Calculated properties

* zinc blende AlAs, Ge incorporated on the As sublattice, q = +1, spin state 2S = 2: DFT-HSE06 (remark: rough, as its electronic state depends on the k-points) minimum germanium–aluminum separation r_min 2.51 Å, bond-stretching force constant k between Ge and its nearest Al neighbor 5.9 eV/Å², 2nd to 4th shortest Ge–Al interatomic distance 2.54 Å, bond-stretching force constant between germanium and each of its 2nd to 4th closest aluminum atoms 3.1 eV/Å²
* Zn and Ti co-doped wurtzite AlN (16.7% and 16.7% of cation sites, respectively), (0001) film biaxially strained by +2%, one Al32Zn8Ti8N48 SQS, P reversal in 48 f.u., lowest path found, path unconstrained: DFT-PBEsol (remark: not checked against measurements) activation barrier for ferroelectric switching 67.9 meV per formula unit
* zinc blende Si0.5Ge0.5 in F-43m, no. 216, Au incorporated on the Si sublattice, an ordered alloy, charge 0, spin 1/2, about Cs symmetry, nucleus: Ge with 3 Si at 2.38 to 2.41 Å and 1 Au at 2.51 Å, with the most spin, mean of 2 alike: r2SCAN on HSE06 geometries (remark: not the lowest state that a search found; the ground state is unsure; sensitive to the k-mesh; rough, as it's sensitive to the k-mesh; the isotropic part lacks core polarization) ⁷³Ge isotropic HF parameter a -35.4 MHz, ⁷³Ge dipolar hyperfine constant T (A∥ = a_iso + 2T) -9.71 MHz
* polar orthorhombic (Pca21) HfO2 with In on 6.25% of the cation sites and compensating vacancies on 1.56% of the O sites, (111) layer under equibiaxial strain of +2%, one Hf30In2O63 special quasi-random cell, domain-wall-free switching through Pbcm with oxygen displaced across the cation layers: DFT (LDA) (remark: not checked against measurements) activation barrier for ferroelectric switching 197.8 meV per formula unit, ΔE between final and initial polarization states, E_final − E_initial, with dopants kept on their original sites 13.9 meV per formula unit, half of the polarisation reversal 2P_s along the c-axis 70.4 μC/cm²
* amorphous InGaZnO4 capped with amorphous SiO2, Zn atom (bonded to 3 O at 1.86 to 2.25 Å, 1 Zn at 2.59 Å and 1 Ga at 2.79 Å; 1.7 Å from the defect's centre; 0.8 Å into the amorphous InGaZnO4 from the interface) at an O vacancy (charge 0; 2.2 Å into the amorphous InGaZnO4 from the interface) in a stack: r2SCAN ΔSCF on HSE06 geometries (remark: atoms' shifts narrowly missed their lab check; one small model of the interface) zinc 2p binding energy minus its average over the interior of the amorphous InGaZnO4 lacking the defect 0.24 eV
* (101)-oriented alpha-cristobalite SiO2 with a silanol number of 4.9 OH/nm2 (all single silanols), reaction O-H* + SiHMe3 → O-SiMe3* + H2 (first ligand exchange), cell area 1.63 nm²: transition-state theory on r2SCAN+rVV10 (remark: this method missed its lab check on barriers) base-10 logarithm of the forward reaction rate (s⁻¹ per vacant site) for the gaseous reactant at 1 Torr and 100 °C -14.4, base-10 logarithm of the forward reaction rate (s⁻¹ per vacant site) for the gaseous reactant at 1 Torr and 200 °C -11.2, base-10 logarithm of the forward reaction rate (s⁻¹ per vacant site) for the gaseous reactant at 1 Torr and 300 °C -9.0, base-10 logarithm of the forward reaction rate (s⁻¹ per vacant site) for the gaseous reactant at 1 Torr and 400 °C -7.5, log10 of the rate constant (s⁻¹) for reaction from the adsorbed state at 100 °C -8.7, log10 of the rate constant (s⁻¹) for reaction from the adsorbed state at 200 °C -4.4
* wurtzite AlN in P63mc, Ge on Al's site next to O on N's site, charge -1, spin 1/2, about C1 symmetry, nucleus: N with 4 Al at 1.88 to 1.90 Å, 3.47 Å from the atom with the most spin: DFT-HSE06 (remark: this charge is never the stable one) spin-up minus spin-down p occupation in the atom's PAW sphere 0.017 electrons
* pristine Ir(111) slab, band of the antisymmetric deformation of CH3 bonded to C (mixed with the bend of CH bonded to two C and Pt; one mode per cell) at the reacting site after the step Pt(MeCp)Me3 → Pt(MeCp)Me2* + Me*, 1.0 nm² surface cell: r2SCAN+rVV10 (remark: not checked against measurements; other bonds also changed, which the equation doesn't show; the product may have lower forms) absolute IR intensity A per cell (E-field perpendicular to the surface) 0.0 km/mol
* reaction Mo(PhMe)2* → Mo(PhMe)* + PhMe* on Mo(110) precovered with 9.1 O per nm², supercell area of 1.75 nm²: rev-vdW-DF2 (remark: this method missed its lab check on clean surfaces' barriers; the barrier may be too high, as the path starts above the reactants' lowest state; the path may rise further; any barrier to entering the layer is left out; only an estimate, as no saddle converged) transition-state energy relative to the gas-phase reactant -0.03 eV
* polar orthorhombic (Pca21) HfO2 with N on 3.12% of the anion sites and compensating vacancies on 1.56% of the O sites, (111) film at +2% biaxial strain, Hf32O61N2 cell, uniform polarization reversal with the polar and spacer layers swapping roles: r2SCAN+rVV10 (remark: not checked against measurements; another path to the same state is lower) activation barrier for ferroelectric switching 83.8 meV per formula unit
* anatase TiO2 supercell of 16 formula units with 1 Gd substituting for Ti and 1 F for O, lowest-energy configuration found, zero stress, SG Pm, ideal anatase axes a ≤ b, single-domain, 0 K, strain held fixed: DFT-PBEsol (remark: the same calculation in r2SCAN+rVV10 missed its lab check; functionals give different space groups; the cell is polar, so this may be a frozen ferroelectric's response) lowest principal static dielectric constant 27.8, intermediate principal component of the diagonalized static dielectric tensor 57.2, static dielectric constant εs (largest principal component) 68.8
* 4H-SiC in P63mc, Ga on Si's site next to Mg on Si's site, 4H polytype, charge -1, spin 1, on the hexagonal site of Si and the quasi-cubic site of Si, about C1 symmetry, nucleus: Si with 4 C at 1.85 to 1.89 Å, 5.02 Å from the atom with the most spin: DFT-HSE06 (remark: the ground state is unsure) spin density integrated over the atom's Voronoi cell 0.001 electrons, PAW-sphere s spin population of the atom -0.003 electrons, spin-up minus spin-down p occupation in the atom's PAW sphere -0.007 electrons, Nd↑ − Nd↓ in the atom's PAW sphere 0.009 electrons
* amorphous In-Ga oxide (In:Ga = 1:5), Ga atom (bonded to 5 O; 3.89 Å from the defect) at an O vacancy holding one H (charge +1; as H on metal; the missing O was bonded to 3 Ga; nearest metals Ga at 1.9 Å, Ga at 2.2 Å, Ga at 2.5 Å, Ga at 3.4 Å and Ga at 3.4 Å): HSE06 on r2SCAN geometries (remark: such values missed their lab check; a learned potential made the glass; includes a lasting rearrangement of the glass) ⁷¹Ga C_Q 21.5 MHz
* surface-fluorinated bixbyite-type In2O3(111) with 3.4 F atoms/nm² in bridging positions, etch step *InF + *O + HF(g) + HF(g) → *InF-F + *O-H + HF(g) (HF splitting its H-F bond over InF and O, with a second HF as the proton's relay), at a site with one In that starts bonded to O at 2.15, O at 2.16, O at 2.20, O at 2.25, O at 2.27 and F at 2.28 Å, 1.78 nm² cell: HSE06-D3(BJ)//r2SCAN+rVV10 (remark: not checked against measurements) ΔE_rxn with reactants and products at infinite separation -1.09 eV
* amorphous In-Ga oxide (In:Ga = 1:1), O atom (bonded to 3 In and 1 Ga; 3.48 Å from the defect) at interstitial H (charge -1; as a hydroxyl; nearest metals In at 2.5 Å, In at 2.5 Å, In at 2.6 Å, In at 2.8 Å and Ga at 3.0 Å): DFT-r2SCAN (remark: such values missed their lab check; a learned potential made the glass; metals trap two of the electrons, and in HSE06 such forms are almost never as stable as charge +1; includes a lasting rearrangement of the glass) ¹⁷O quadrupolar coupling constant C_Q 1.83 MHz, quadrupolar asymmetry parameter ηQ 0.67
* diamond cubic Si in Fd-3m, no. 227, Te-In pair (Te(Si)–In(Si)), energetically preferred configuration in each charge state: DFT-HSE06 relaxation volume in charge state 0 22.4 Å3, slope of the defect formation energy versus biaxial strain in the (001) plane (tensile positive) for charge state 0 -172 meV/%, strain derivative of the defect formation energy for uniaxial stress along [110] (tensile strain positive), charge state 0, minimum over defect orientations -104 meV/%, strain derivative of the defect formation energy for uniaxial stress along [110] (tensile strain positive), charge state 0, maximum over defect orientations -58 meV/%
* interstitial H near the interface of HfO2/SiO2 on Si(110), 1.2 Å into the Si from interface 1, the upper (110) face of Si against SiO2, bonded to 1 O at charge +1, bonded to 1 Si at charge -1: DFT-HSE06 (remark: one site in one model; its depth differs with its charge) total spin moment in charge state -1 0.00 Bohr magnetons, closest-neighbor bond length of the H atom, to Si, charge state -1 1.507 Å, partial charge of the hydrogen atom from intrinsic atomic orbitals, charge state -1 -0.17 e
* hydroxylated α-Al2O3(0001), with 15.3 bridging OH per nm², band of the symmetric C-H stretch of CH3 bonded to Si (3 modes per cell) at the reacting site before the step O-SiMe3* + AlMe3 → O-AlMe2* + SiMe4 (earlier: SiMe3(NMe2) binds at O-H and loses NMe2 as HNMe2), 1.4 nm² cell: r2SCAN+rVV10 ⟨d⟩ of the stretching bonds 1.095 Å, axial component of the bond's Cartesian interatomic force constant 29.8 eV/Å²
* gaseous SiMe(OMe)3, name: trimethoxy(methyl)silane: G0W0@ωB97X-D3(BJ)//ωB97X-D3(BJ) (remark: not checked against measurements) binding energy of occupied level 14 counted down from the HOMO, degenerate levels counted once 22.4 eV, binding energy of occupied level 15 counted down from the HOMO, degenerate levels counted once 23.0 eV, binding energy of occupied level 16 counted down from the HOMO, degenerate levels counted once 30.9 eV, binding energy of occupied level 17 counted down from the HOMO, degenerate levels counted once 31.7 eV
* amorphous oxide with a metal composition of In:Ga:Zn = 2:3:1, O atom (bonded to 1 Ga and 2 Zn at 1.79 to 1.97 Å), defect-free quenched configuration #4: HSE06 on r2SCAN geometries (remark: such values missed their lab check; a learned potential made the glass) ¹⁷O quadrupolar coupling constant C_Q 5.70 MHz
* a single Al adatom at an A step (with a square microfacet) of Zr(0001): DFT-PBEsol (remark: the same calculation in r2SCAN+rVV10 missed its lab check on barriers) activation energy for adatom hopping on the upper terrace 0.070 eV, diffusion barrier for hopping along the lower step edge 0.431 eV, descent saddle-point energy for the hop mechanism, relative to the upper-edge adsorption site 1.158 eV, Ehrlich–Schwoebel barrier for hopping (step-descent saddle energy minus terrace saddle energy) 1.042 eV, energy barrier for an adatom at the upper step edge to descend by exchange with a step-edge atom 0.106 eV, ES barrier for descent by exchange, E_saddle(step) − E_saddle(terrace) -0.010 eV
* gaseous AlI, name: aluminium monoiodide: binary-encounter-Bethe (BEB) theory on G0W0 levels//ωB97X-D3(BJ) (remark: not checked against measurements) total electron-impact ionization cross section at 10 eV 0.375 Å², total electron-impact ionization cross section at 12 eV 1.84 Å², total electron-impact ionization cross section at 15 eV 3.96 Å², total electron-impact ionization cross section at 20 eV 6.48 Å², total electron-impact ionization cross section at 30 eV 8.97 Å², total electron-impact ionization cross section at 50 eV 9.83 Å²
* excess Ga atom in non-crystalline Ni50Ta50, initially placed in the largest voids and relaxed, averaged over sites: PBEsol on r2SCAN geometries (remark: not checked against measurements; a learned potential made the glass; some hops end in hardly any well) transition-state solution energy for the easiest hop, relative to bulk gallium 1.26 eV
* amorphous indium-gallium oxide (1:2 In:Ga), In atom (bonded to 5 O; to 6 O without the defect; 3.21 Å from the defect) at an O vacancy (charge +2; the missing O was bonded to 3 Ga; nearest metals Ga at 2.1 Å, Ga at 2.4 Å, Ga at 2.5 Å, In at 3.2 Å and Ga at 3.3 Å): DFT-r2SCAN (remark: not checked against measurements; a learned potential made the glass; without the cell's charged background, about 0.2 eV higher per unit of positive charge; with the core hole its sign may differ) ΔEB(In 1s, initial state) with respect to the pristine-film In average 0.08 eV, initial-state In 1s core-level shift (CLS) from the same atom's binding energy in the pristine structure 0.29 eV